With HSE06, we obtain for a (110)-oriented film of Ru2Rh2NiAl5 (ca. 8 Å thick, outermost ruthenium exchanged for platinum) a computed energy gap of 0.00 eV. Calculations on the (11-20) surface of IrRhZn4Si2 (space group P-6m2) (4.0 Å film) with r2SCAN yield a computed energy gap of 0.00 eV. With LDA, we obtain for a free-standing 2D crystal of monoclinic PdSnSe4 (space group C2/m, monoclinic) (thickness 1 layer) a computed energy gap of 0.46 eV. Calculations on orthorhombic Hg3STe2(100) surface (space group Imm2, orthorhombic) (6.7-Å-thick slab) with HSE06 yield a computed energy gap of 1.48 eV. Calculations on tetragonal AgIn2AsSe2 (space group I-4m2, tetragonal) with HISS+SOC yield a computed energy gap of 0.80 eV. Calculations on the (100) surface of K2PtH4 (space group P42/mnm) (8.3 Å film) with PBEsol yield a computed energy gap of 3.03 eV. With HSE06, we obtain for L12 Mn3Sb(111) surface (space group Pm-3m, cubic) (4.3-Å-thick slab) a computed energy gap of 0.00 eV. Calculations on rhombohedral BaPbI (space group R-3m, rhombohedral) with HSE06+D3(BJ) yield a computed energy gap of 0.00 eV. With PBEsol, we obtain for the (010) surface of Cs3NaTe4 (space group Immm) (12.9 Å film) a computed energy gap of 0.30 eV. With PBEsol, we obtain for a (100)-oriented film of IrSn4 (ca. 13 Å thick, outermost tin exchanged for gallium) a computed energy gap of 0.00 eV. With HSE06, we obtain for tetragonal RhPd3(100) surface (space group I4/mmm, tetragonal) (3.9-Å-thick slab) a computed energy gap of 0.00 eV. With HSE06, we obtain for the (100) surface of YPt2GaGe (space group P4/nmm) (6.2 Å film) a computed energy gap of 0.00 eV.